DFT results

| Crystal | Space group | System | Theory | Remark | Result |
|---|---|---|---|---|---|
| Al | No. 225 | vacancy-mediated jump of one Re solute atom into an adjacent vacant Al site, hop length 2.83 Å, hop vector (0, 0.5, 0.5) in units of the lattice vectors a, b, c | RPBE | not checked against measurements; may depend on the cell's size | energy barrier 2.12 eV |
| Ru | No. 194 | vacancy-mediated jump of one Ta solute atom into an adjacent vacant Ru site, hop length 2.7 Å, hop vector (1, 1, 0) in units of the lattice vectors a, b, c | DFT-r2SCAN | not checked against measurements | energy barrier 1.64 eV |
| Al1 Hf1 | No. 63 | jump of one matrix aluminum atom into an adjacent vacant aluminum site, hop length 3.25 Å, hop vector (1, 0, 0) in units of the lattice vectors a, b, c | DFT-r2SCAN | not checked against measurements | energy barrier 1.69 eV |
| Al3 Ni5 | No. 65 | jump of one matrix nickel atom into an adjacent vacant nickel site, 2.6 Å hop from Ni 2a to Ni 4h, jump vector (0.28, 0, 0.5) in fractional coordinates, a < b | DFT-PBEsol | not checked against measurements | energy barrier 1.92 eV; energy barrier of the reverse jump 1.47 eV |
| Mo | No. 229 | vacancy-mediated jump of one Sb solute atom into an adjacent vacant Mo site, hop length 2.73 Å, hop vector (0.5, 0.5, 0.5) in units of the lattice vectors a, b, c | DFT-PBEsol | not checked against measurements | energy barrier 0.54 eV |
| Cu | Fm-3m | jump of one host Cu atom into a neighboring Cu vacancy, 2.53 Å jump with fractional vector 0, 0.5, 0.5 | DFT-PBEsol | not checked against measurements | energy barrier 0.78 eV |
| Ag | Fm-3m | jump of one solute Nb atom into a neighboring Ag vacancy, 2.9 Å jump with fractional vector 0, 0.5, 0.5 | DFT-r2SCAN | not checked against measurements; not relaxed in its magnetic state | energy barrier 0.68 eV |
| Al1 Rh1 | No. 221 | jump of one matrix rhodium atom into an adjacent vacant rhodium site, hop length 2.98 Å, hop vector (1, 0, 0) in units of the lattice vectors a, b, c | RPBE | not checked against measurements | energy barrier 3.14 eV |
| Ta | No. 229 | vacancy-mediated jump of one Cu solute atom into an adjacent vacant Ta site, hop length 2.86 Å, hop vector (0.5, 0.5, 0.5) in units of the lattice vectors a, b, c | RPBE | not checked against measurements | energy barrier 0.65 eV |
| Al3 Sc1 | No. 221 | jump of one matrix aluminum atom into an adjacent vacant aluminum site, hop length 2.89 Å, hop vector (0.5, 0.5, 0) in units of the lattice vectors a, b, c | RPBE | not checked against measurements | energy barrier 0.90 eV |
| Pd2Si | P-62m | jump of one host Pd atom into a neighboring Pd vacancy, 2.97 Å jump with fractional vector 0.26, -0.26, 0, from the 3f Pd site to an equivalent one | RPBE | not checked against measurements; the crystal distorts easily, so it may depend on the cell; may depend on the cell's size | energy barrier 2.15 eV |
| Si2 Ti1 | No. 63 | jump of one matrix titanium atom into an adjacent vacant titanium site, hop length 3.57 Å, hop vector (0, 0, 1) in units of the lattice vectors a, b, c | DFT-PBEsol | not checked against measurements | energy barrier 5.81 eV |
| Ir | Fm-3m | jump of one solute Pd atom into a neighboring Ir vacancy, 2.72 Å jump with fractional vector 0, 0.5, 0.5 | DFT-PBEsol | not checked against measurements | energy barrier 1.71 eV |
| Al1 Cu1 | No. 12 | jump of one matrix copper atom into an adjacent vacant copper site, Cu(2a) → Cu(4i) jump, d = 2.54 Å, fractional displacement (0.26, 0, 0.24), 4i site with nearest neighbor Al at 2.38 Å, β = 125° | RPBE | not checked against measurements | energy barrier 1.36 eV; energy barrier of the reverse jump 1.23 eV |
| Nb | Im-3m | jump of one solute Fe atom into a neighboring Nb vacancy, 2.86 Å jump with fractional vector 0.5, 0.5, 0.5 | RPBE | not checked against measurements | energy barrier 0.87 eV |
| Ca1 Si2 | No. 166 | jump of one matrix calcium atom into an adjacent vacant calcium site, hop length 3.87 Å, hop vector (0, 1, 0) in units of the lattice vectors a, b, c | RPBE | not checked against measurements | energy barrier 1.10 eV |